HSE06 on r2SCAN geometries predicts that a periodically ordered alloy containing 1 Sn_Si per 8 Si lattice sites in Si (elemental silicon) [No. 227] (neutral Si7Sn cell of symmetry P-43m, in tension along [111], other stresses relaxed) (remark: on a coarse k-mesh that may miss the band edges) has an energy gap Eg at the strain where the r2SCAN stress is largest (top of the filled states to bottom of the empty states, vanishing if the solute adds free electrons or holes) of 0.00 eV.